First-principles data

formula, system, functional, Br 4p component of the MO hosting the attached electron after dissociation of the anion [%], spatial extent (rms radius) of the excess-electron orbital in the fragmented anion [Å]
gaseous CH2FBr, name: bromofluoromethane, ωB97M-V//ωB97X-D3(BJ), 95, 1.5